* MgAl2O4 spinel (Fd-3m), W on Al's site: DFT (r2SCAN) d_min(W–O), q = +2 1.92 Å, magnitude of the W displacement from its lattice site for defect charge +2 0.00 Å, d_min(W–O), q = +1 2.02 Å, magnitude of the W displacement from its lattice site for defect charge +1 0.00 Å, d_min(W–O), q = 0 2.11 Å, magnitude of the W displacement from its lattice site for defect charge 0 0.00 Å